Simulation summary

clean Co(0001), surface Co atom (bonded to 9 Co, and to C of the adsorbate; 0.1 Å above the adsorbate-free surface's top heavy atom; one of 3 alike) beside reacted AlMe2Cl (split into CH3Al (on Co), CH3 (on Co) and Cl (on Co)), surface coverage 1.19 nm⁻² by r2SCAN+rVV10 (remark: other products may be lower) → smallest bonded Co–Co distance 2.42 Å, length of the longest cobalt–cobalt bond 2.49 Å, distance from surface Co to the bonded C atom of the adsorbate 2.16 Å